Computed values

When the reaction AlH(CH3)2* → Al(CH3)2* + H* on Al/Ni-terminated NiAl(110) precovered with 2.4 (Cp) per nm² (1.64 nm² cell) is calculated with harmonic transition-state theory on RPBE//rev-vdW-DF2 (remark: the layer rearranges into a higher form than its reference, and a lower one may exist; the search may have missed a lower arrangement of the layer), the log10(kf/s⁻¹) at 200 °C is 12.1, the log10(kf/s⁻¹) at 300 °C is 12.3, the log10(kf/s⁻¹) at 400 °C is 12.4 and the log10 of the reverse rate constant in s⁻¹ at 300 °C, per site at unit coverages is 12.9.

When a C atom (bonded to F and 2 C, and to Ta of the surface) of intact adsorbed hexafluorobutadiene on distorted form of the adsorbate-free c-TaN(100) surface (θ = 0.65 nm⁻²) is calculated with r2SCAN on r2SCAN+rVV10 geometries (remark: the thin slab distorts; the surface is metastable, as it has a lower form; at best metastable, as a reacted form is lower), the ground-state partial charge on C from Bader analysis is 0.42 e, the Bader charge on core-ionised C, counting the hole's positive charge is -0.51 e and the adsorbate Bader electron gain in the core-hole state (overstates charge transfer) is 0.85.

When an O atom (bonded to 2 In, 1 Ga and 1 Zn; 2.94 Å from the defect) at an O vacancy holding two H (charge 0; as two H on metals; the missing O was bonded to 1 In, 1 Ga and 2 Zn; nearest metals In at 2.1 Å, Zn at 2.1 Å, Zn at 2.1 Å, Ga at 2.5 Å and Zn at 3.4 Å) in amorphous InGaZnO_x (In/Ga/Zn molar ratio 1/1/2) is calculated with HSE06 on r2SCAN geometries (remark: such values missed their lab check; a learned potential made the glass), the ¹⁷O C_Q is 3.81 MHz.

We ran r2SCAN+rVV10 on r2SCAN geometries on one impact of a neutral 25 eV H atom on clean MgO(100) surface (incident along the normal, on a line that passes 1.09 Å from O at the top and 1.11 Å from Mg at the top, slab at 0 K, at the moment of the greatest force on the projectile) (remark: not checked against measurements; one trajectory, not a mean) and found that its E_pot − E_pot(slab at rest, projectile at ∞) is 16.82 eV.

We ran r2SCAN+rVV10 on a surface N atom (bonded to H and Si, and to C of the adsorbate; 0.2 Å below the adsorbate-free surface's top heavy atom) beside reacted CO (inserted into a surface Si-N bond) on amorphous Si3N4 terminated with 4.3 F and 4.3 NH per nm² (θ = 0.86 nm⁻²) (remark: one small patch, and a learned potential made the glass; the surface is metastable, as it has a lower form; other products may be lower) and found that its N–H bond length is 1.01 Å, its N–Si bond length is 1.74 Å and its bond length between surface N and adsorbate C is 1.38 Å.

When an antiparallel bilayer of H-WTe2 on HfS2 midway between AbC AcA and AbC BaB stacking (stacking listed bottom to top, anions in uppercase, layers strained to a common in-plane lattice constant) is calculated with HSE06-D3(BJ) on r2SCAN+rVV10 geometries (remark: not checked against measurements; rough, as the gap is nearly or fully closed; sensitive to the layer spacing, which this method didn't relax), the energy relative to AbC AcA stacking is 45.23 meV per unit cell.

We ran RPBE at r2SCAN's lattice on Cl on Te's site in ZnTe (F-43m) (charge +1, C3v symmetry, atom: the defect's Cl, with 3 Zn as neighbours) and found that its highest local vibrational mode (LVM) frequency with only this atom allowed to move (64-site supercell, single-k-point sampling) is 127 cm-1.

When the reaction O-H* + Al(iPr)3 → O-Al(iPr)2* + C3H8 (first ligand exchange) on hydroxylated α-Al2O3(0001) surface with 15.3 nm⁻² of bridging OH (slab area 1.37 nm² per cell) is calculated with r2SCAN+rVV10 (remark: this method missed its lab check on barriers; the saddle covers only part of the step), the intrinsic activation energy (adsorbed state to transition state) is 0.75 eV, the energy of the transition state with respect to the infinitely separated reactants is -0.94 eV, the back-reaction barrier from the surface-bound products is 2.31 eV and the overall energy barrier including desorption (largest rise from any state to a subsequent one) is 0.75 eV.